First-principles data

formula  symmetry  method  result
Al3Ni2Th  P6/mmm, No. 191  r2SCAN  average QTAIM atomic volume of Th 22.4 Å^3; average QTAIM atomic volume of Ni 20.0 Å^3; average QTAIM atomic volume of Al 12.0 Å^3
Ni2Co3Cr  C2/m, No. 12  r2SCAN  average QTAIM atomic volume of Cr 9.8 Å^3; average QTAIM atomic volume of Co 11.2 Å^3; average QTAIM atomic volume of Ni 11.4 Å^3
WRbOBr4  C2/m, No. 12  r2SCAN+U+rVV10  average QTAIM atomic volume of Rb 26.3 Å^3; average QTAIM atomic volume of W 12.2 Å^3; average QTAIM atomic volume of O 13.7 Å^3; average QTAIM atomic volume of Br 35.0 Å^3
Mg5Pd3Ag  P63/mcm  r2SCAN  average QTAIM atomic volume of Mg 6.1 Å^3; average QTAIM atomic volume of Pd 33.3 Å^3; average QTAIM atomic volume of Ag 23.1 Å^3